First-principles data

## trigonal BaSrZnAs₂ (11-20) [P3m1, trigonal], 8.7 Å thick
PBEsol results
ionization energy: 3.72 eV

## tetragonal PtS (101), 6.0 Å thick
PBEsol results
surface energy: 0.87 J/m2

## trigonal WVS₃Se [P3m1, trigonal]
PBE+D3(BJ) results
density of states within about 0.4 eV of the Fermi level: 0.337 states/eV per atom
spin polarisation near the Fermi level: -24.29 %
largest spin moment on one atom: 0.605 μB

## ZrMoN2 [P-6m2], (11-20) surface, 4.5 Å film
PBE results
density of states within about 0.2 eV of the Fermi level: 0.598 states/eV per atom

## rhombohedral TiSn₃S₈ [R-3m, rhombohedral], Va_S× (next to 3 Sn), pure-element reservoirs, 24-atom supercell
PBE results
formation energy: 0.72 eV

## 3R-MoS₂ [R3m, rhombohedral], freestanding sheet, 4-layer
vdW-DF2 results
calculated band gap: 0.72 eV

## rock-salt ZnO [Fm-3m, cubic], Cu_Zn, sublattice concentration 1/16
PBEsol results
net spin moment of the cell: 0.999 μB
largest spin moment on one atom: 0.558 μB

## trigonal AuCu₃Sn₄ [P-3m1, trigonal]
PBEsol results
volume: 19.3 Å³/atom

## Si3GeSn2 [Imm2], (010) surface, 8.3 Å film, hydrogen-capped
PBEsol results
calculated smallest direct gap: 0.638 eV

## orthorhombic Cd₃SeS₂ [Imm2, orthorhombic]
r2SCANh results
calculated band gap: 1.89 eV

## orthorhombic BaAg₂SnS₄ (010) [I222, orthorhombic], 10.7 Å thick
r2SCAN results
mean distance to the nearest neighbour: 2.516 Å
distance between the film's outermost nuclei: 10.16 Å
shortest distance between two atoms: 2.395 Å

## tetragonal WO₃ [P-42₁m, tetragonal]
r2SCAN results
calculated widest gap near the Fermi level: 1.366 eV
calculated gap between filled and empty levels: 1.366 eV
experimental value: WO3 (P21/c): band gap = 2.7 eV

## tetragonal IrCu₇ [P4/mmm, tetragonal], Va_Cu× (site 2 of 4), 32-atom cell, Cu-rich growth conditions
PBEsol results
formation energy: 1.75 eV

## hR3-CaSi₂, Sb_Si, doped with 12.5% antimony and biaxially strained by -1.2% in the (0001) plane
LDA (VWN) results
density of states within about 0.4 eV of the Fermi level: 0.329 states/eV per atom

## monoclinic KAgSiO₃ [C2/c, monoclinic]
SevenNet-l3i5 (machine-learned potential) results
remark: doubtful: it relaxed to a cell whose proportions differ from the given one's by over 8%
volume: 15.6 Å³/atom

## LiOH, Va_Li× in a sheet, pure-element reservoirs, 24-atom supercell
PBE results
formation energy: 5.02 eV

## CdTiCl6 [C2], sheet, 2 layers
PBE+D3(BJ) results
mean distance to the nearest neighbour: 2.392 Å
height between the outermost atoms: 8.682 Å
mean spacing of the layers: 5.853 Å

## trigonal Pb₂CdS₂Se [P-3m1, trigonal]
PBEsol results
lattice constant a: 4.102 Å
lattice constant c: 10.04 Å

## orthorhombic CdZn₃O₄ [Amm2, orthorhombic]
PBE results
lattice constant a: 3.350 Å
lattice constant b: 8.008 Å
lattice constant c: 8.409 Å
density: 5.485 g/cm³
mean distance to the nearest neighbour: 2.013 Å
mean distance from Cd to its 4 nearest neighbours: 2.200 Å

## tetragonal CuBi₂ (101) [I4/mcm, tetragonal], 6.6 Å thick
LDA results
remark: doubtful: it includes the strain energy of another functional's geometry
surface energy: 0.43 J/m2

## cubic HfRh₃ [Pm-3m, cubic]
r2SCAN results
density of states within about 0.4 eV of the Fermi level: 0.801 states/eV per atom

## kesterite-type Cu₂ZnGeTe₄, +0.8% biaxial strain in the (001) plane
PBEsol results
calculated gap between filled and empty levels: 0.000 eV
calculated widest gap near the Fermi level: 0.271 eV

## pyrite-type SnO2 [Pa-3], (001) surface, 10.2 Å film
PBE results
calculated band gap: 0.59 eV
experimental value: bulk SnO2 (phase not stated): band gap = 3.6 eV (macroscopic bulk)

## rhombohedral GaAlPSb (11-20) [R3m, rhombohedral], 4.2 Å thick
r2SCAN results
surface energy: 0.48 J/m2